[HSE06] hexagonal La₂O₃ in P3̄m1, lanthanum-site titanium, charge 0, spin 1/2, about Cs symmetry, nucleus: La with 7 O at 2.34 to 2.77 Å, 3.44 Å from the atom with the most spin (remark: hardly checked against measurements for such a metal; the isotropic part lacks core polarization): principal ¹³⁹La hyperfine value (smallest in size) = 27.1 MHz, principal ¹³⁹La hyperfine value (middle in size) = 28.9 MHz, principal ¹³⁹La hyperfine value (largest in size) = 29.3 MHz